Computed values

Crystal & Space group & System & Functional & Remark & Result \\
\hline
InSb2O4Br & P4/mmm & - & DFT (LDA) & - & effective mass of electrons 0.24 m_0 \\
BaScTe$_{3}$ & C2/m, monoclinic & - & DFT-r2SCAN & doubtful: it relaxed to a cell whose proportions differ from the given one's by over 8% & orientationally averaged effective hole mass (harmonic average) 0.599 m_0; VRH shear modulus G 11.13 GPa; VRH-averaged elastic modulus E 28.85 GPa; Hill-averaged Poisson ratio 0.296; polycrystalline longitudinal elastic wave velocity v$_{l}$ 2.807 km s⁻¹; v$_{t}$ (polycrystal) 1.510 km s⁻¹ \\
TiHf3S5Se3 & P3m1 & - & optPBE-vdW & - & V/N 23.8 Å³/atom \\
Te$_{4}$Sb$_{3}$AsI$_{4}$ & Cm, monoclinic & - & r2SCAN+D3(BJ) & - & formation enthalpy -0.34 eV per atom \\
PbZn$_{3}$SSe$_{3}$ & Pmm2, orthorhombic & on the lattice of PbCd3SSe3 & DFT-r2SCAN & - & calculated E$_{g}$ (direct) 1.562 eV \\
BaSe$_{2}$O$_{6}$ & R3, rhombohedral & - & HSE06+D3(BJ) & doubtful & orientationally averaged effective hole mass (harmonic average) 2.239 m_0 \\
SrCaBi$_{4}$O$_{8}$ & Cm, monoclinic & - & r2SCAN+D4 & - & V/N 17.6 Å³/atom \\
Mg$_{3}$Cd$_{3}$Se$_{2}$Te$_{4}$ & P3m1, trigonal & - & evGW@r2SCAN & - & calculated E$_{g}$ (direct) 2.262 eV \\